Simulation summary

- NiSe6I2 (space group P-1): rVV10 (remark: doubtful: the gap is so narrow that the bands may be inverted) electron effective mass 0.69 mₑ
- CaY2F8 (space group C2/m): SCAN+rVV10 (remark: doubtful: it relaxed to a cell whose proportions differ from the given one's by over 8%) electron effective mass 0.63 mₑ
- BaB2SiSe6 (space group P1): HLE17 (remark: doubtful) electron effective mass 1.16 mₑ
- Na2N3Br (space group P4/mbm): mBEEF electron effective mass 0.63 mₑ
- Li2AuI (space group Fm-3m): DFT (r2SCAN) electron effective mass 0.18 mₑ
- Zn3Se2Te (space group I-4m2): LDA+SOC electron effective mass 0.07 mₑ
- Mg2HfZrN4 (space group P2/m): DFT-LDA (remark: doubtful) electron effective mass 0.32 mₑ
- Li4AgCl5 (space group R-3m): DFT (r2SCAN) electron effective mass 0.75 mₑ
- MgZn2In2O6 (space group R3m): DFT-LDA electron effective mass 0.19 mₑ
- RbKCd2As2 (space group P4mm): DFT (r2SCAN) electron effective mass 0.10 mₑ
- Cs2AcLaS3O (space group Pm): DFT (r2SCAN) electron effective mass 0.64 mₑ
- SrSc2S2Se2 (space group Cccm): DFT (PBEsol) electron effective mass 0.79 mₑ
- CaNbNO2 (space group I4cm): vdW-DF3-opt1 (remark: doubtful) electron effective mass 0.57 mₑ
- ScAlPAs (space group P3m1): DFT (r2SCAN) electron effective mass 0.77 mₑ
- K2MgGeSe3S (space group Cm): vdW-DF2 electron effective mass 0.69 mₑ
- LaAlGa2O6 (space group R-3): r2SCAN+D3(BJ)-ATM electron effective mass 0.44 mₑ
- CuIn2PS2 (space group I-4m2): LAK electron effective mass 0.12 mₑ
- Sc2LiCuO4 (space group R-3m), 1/1 SL: TASK electron effective mass 1.18 mₑ
- Na3La3S3Te2Se (space group Cm): HISS (remark: doubtful) electron effective mass 0.54 mₑ
- SnSi5Ge4 (space group Imm2): DFT (PBEsol) (remark: doubtful: the gap is so narrow that the bands may be inverted) electron effective mass 0.26 mₑ
- Mg4Hg2Se4TeS (space group Cm): DFT (PBEsol) electron effective mass 0.10 mₑ
- EuLiSF (space group P4/nmm): hybrid DFT (HSE06) electron effective mass 0.53 mₑ
- In2Al5As4P3 (space group R3m): DFT (r2SCAN) electron effective mass 0.34 mₑ
- H6O2ICl (space group R3m): sX-LDA electron effective mass 0.35 mₑ